Calculations on AuSc<sub>3</sub>O<sub>6</sub> (P-1, No. 2) with r2SCAN+SOC yield a valence spin splitting of 0.00 meV, a valence spin splitting coefficient α of 0.00 eV Å, a conduction spin splitting of 0.00 meV and a conduction spin splitting coefficient α of 0.00 eV Å.